Calculated properties

Within DFT (PBEsol), copper bismuth oxide (CuBiO$_{2}$) (#99) is found to have a density of states within about 0.2 eV of the Fermi energy of 0.183 states/eV per atom and a ⟨v$_{F}$⟩ of 5.341 10⁵ m/s.

La (I4/mmm) was studied in DFT (PBEsol), where its density of states within about 0.2 eV of the Fermi energy equals 1.939 states/eV per atom and its ⟨v$_{F}$⟩ equals 4.077 10⁵ m/s.

Within DFT (PBE), MnFePt$_{2}$ intermetallic (#119) (-0.5% uniaxial strain along [001]) is found to have a density of states within about 0.2 eV of the Fermi energy of 0.698 states/eV per atom, a ⟨v$_{F}$⟩ of 3.212 10⁵ m/s, a spin polarization P close to the Fermi level of 54.47 %, a maximum spin magnetic moment on a single atom of 3.516 Bohr magnetons, an E(ε) − E(0) of 0.209 meV/atom and a uniaxial stress (+ tensile, − compressive) of -0.808 GPa.

Within DFT (PBEsol), hafnium molybdenum nitride (HfMoN$_{2}$) (#187) is found to have a density of states within about 0.2 eV of the Fermi energy of 0.614 states/eV per atom.